methylated amorphous SiO2 as a model for SiOCH, with 2.8 Si–CH3 nm⁻² and 1.4 OH nm⁻², full inhibitor layer of (diethylamino)trimethylsilane (bound by SiMe3(NEt2) + H* → SiC3H9* + C4H11N), 1.45 nm² supercell, coverage of 0.7 molecules/nm² / r2SCAN+rVV10 (remark: another form might fill its gaps; one patch of a glass that a learned potential made; the slab may have a lower form) / average silicon–oxygen distance for the bonds that attach the adsorbate to the surface 1.66 Å / mean Q_Bader of a molecule's largest adsorbed fragment 0.87 e / change in the surface-normal dipole moment per cell compared with the uninhibited surface, positive if its positive end is on the vacuum side 0.17 e Å